Computed values

| Formula | Symmetry | System | Functional | Remark | Result |
|---|---|---|---|---|---|
| CH3NCH_ad → CH3NC_ad + H_ad on RhSi(011) (MnP-type, Si-terminated, axes b < a < c) | - | - | optB88-vdW//rev-vdW-DF2 | not checked against measurements | reaction energy (each species adsorbed separately) 0.57 eV |
| a-In-Zn-O (cation ratio In:Zn = 5:1) | - | O atom (bonded to 3 In; 1.64 Å from the defect) at interstitial H (charge -1; as a hydroxyl; nearest metals In at 2.6 Å, In at 2.7 Å, In at 2.8 Å, In at 2.9 Å and In at 2.9 Å) | HSE06 on r2SCAN geometries | such values missed their lab check; a learned potential made the glass; it may ionize in a larger cell; metals trap two of the electrons, and in HSE06 such forms are almost never as stable as charge +1; includes a lasting rearrangement of the glass | quadrupole coupling C_Q of ¹⁷O 3.30 MHz |
| an isolated pair of neutral K and Sr atoms | - | lowest electronic state found, relative to the separate atoms | scalar-relativistic Hartree-Fock | not checked against measurements | interaction energy (3.25 Å apart) 0.887 eV; interaction energy (3.5 Å apart) 0.527 eV; interaction energy (3.75 Å apart) 0.286 eV; interaction energy (4 Å apart) 0.136 eV |
| decomposition of adsorbed NH3 to adsorbed NH2 and adsorbed H on silicon-terminated TiSi(210) (indexed with b < c < a) | - | - | rev-vdW-DF2 | - | N-H distance in the transition state (breaking bond) 1.55 Å; magnitude of the transition state's imaginary frequency (rigid slab) 927 cm-1; net Bader charge on the adsorbate in the transition state -0.57 e; zero-point correction to the forward barrier -0.23 eV |
| amorphous Si52N56H16 (a model of Si-rich SiN:H at 13 at.% H concentration) | - | reaction Si-H + HF → Si-F + H2 of one molecule with one Si-H bond, at one 1.48 Å bond picked as typical, with the attacked Si bonded to 1 H, 2 N and 1 Si, and the leaving H to 1 Si | rev-vdW-DF2 on r2SCAN+rVV10 geometries | the same calculation in r2SCAN+rVV10 missed its lab check on reaction energies; the glass is a bond-switching model | reaction energy (from the free gas and the empty glass, with the by-product removed to the gas, negative if favourable) -1.20 eV |
| gas-phase dissociation IrH(chd)⁺ → IrH⁺ + chd | - | chd: 1,3-cyclohexadiene | ωB97M-V//ωB97X-D3(BJ) | not checked against measurements | dissociation energy at 0 K 4.13 eV |
| gas-phase dissociative electron attachment e⁻ + Mg(NH2)(NEt2) → Mg(NH2) + NEt2⁻ | - | - | PBE0-D3(BJ)//ωB97X-D3(BJ) | not checked against measurements | thermochemical threshold energy at 0 K 2.26 eV |
| Si-I | - | B_Si–Au_Si pair, charge +1, C3v symmetry, local vibrational mode: the only one, 2-fold degenerate | HSE06 at r2SCAN's lattice | - | harmonic wavenumber (64-site cell, one k-point) 642 cm-1 |
| Si2N2O | Cmc21 | F on O's site next to a vacancy of Si, charge -2, spin 1/2, about C1 symmetry, nucleus: N with 2 Si at 1.62 Å, 3.11 Å from the atom with the most spin | r2SCAN on HSE06 geometries | in a test radical the isotropic part was over 25% off the all-electron value | isotropic ¹⁴N hyperfine coupling a 10.3 MHz; axial ¹⁴N hyperfine coupling b (A∥ = a + 2b) 2.09 MHz |
| gaseous AlMe2(SiCl3) | - | name: dimethyl(trichlorosilyl)aluminium | ωB97M-V//ωB97X-D3(BJ) | - | change in the cation's energy on relaxing from the neutral's geometry (the cation is rearranged) -1.13 eV; change in the anion's energy on relaxing from the neutral's geometry -0.63 eV |
| clean Ge(111)-(2×2) adatom reconstruction | - | reaction Ge2H6(g) → GeH3* + GeH3* (dissociative adsorption; GeH3 goes to the Ge adatom and GeH3 to the Ge rest atom) at an adatom and the nearest rest atom (bare Ge and bare Ge), 1.66 nm² slab cell | HSE06-D3(BJ)//r2SCAN+rVV10 | r2SCAN+rVV10 missed its lab check on barriers | activation barrier (from the adsorbed state) 0.87 eV; transition-state energy (relative to the separated reactants) 0.28 eV; reverse barrier 1.88 eV; overall barrier (largest rise from any state to a later one) 0.87 eV |
| wurtzite GaN alloyed with Mg and Nb at 25% and 12.5% of the cation sites, respectively | - | zero pressure, single Ga30Mg12Nb6N48 SQS realization, lowest switching path found with all atoms free to move independently, 48 f.u. | r2SCAN+rVV10 | - | volume per cation site (at the transition state) 24.48 Å³; c/a ratio (at the transition state) 1.614; theoretical band gap (at the transition state) 1.71 eV |
| antipolar Pbca-HfO2 with 18.8% of the host cations replaced by tin | - | cell and ions relaxed to zero stress, single Hf26Sn6O64 SQS cell | GGA-PBEsol | not checked against measurements | energy relative to the polar Pca21 phase -11.7 meV per formula unit |
| 4-layer WSe2 with AbA BcB CaC AbA stacking | - | stacking listed bottom to top, anions in uppercase, under an out-of-plane electric field D/ε0, positive pointing up, fixed atomic positions, step = top minus bottom vacuum potential, excluding the drop of the applied field itself | r2SCAN+rVV10 | not checked against measurements | electrostatic potential step at -2 V/nm -4607.8 mV; electrostatic potential step at -1 V/nm -2363.2 mV; electrostatic potential step at -0.4 V/nm -1031.5 mV; electrostatic potential step at 0 V/nm -143.6 mV; electrostatic potential step at 0.4 V/nm 744.2 mV; electrostatic potential step at 1 V/nm 2075.8 mV |
| orthorhombic B1 Cu1 Ir1 | Fdd2, no. 43 | r2SCAN cell and atomic positions, with b > a > c | HSE06 + Boltzmann transport with a constant mean free path | the same calculation in r2SCAN missed its lab check | apparent carrier density from the size of the mean Hall coefficient at 295 K 2.71 ×10²² cm⁻³; Hall mobility at 295 K per nm of mean free path 0.495 cm²/(V s) |
| NH2 adsorbed on bare In0.5Ga0.5As(110) | - | coverage 0.69 per nm², intact | ωB97M-V//r2SCAN+rVV10 | the same calculation in r2SCAN+rVV10 missed its lab check; the alloy is an ordered stand-in | adsorption energy (negative if bound) -1.86 eV |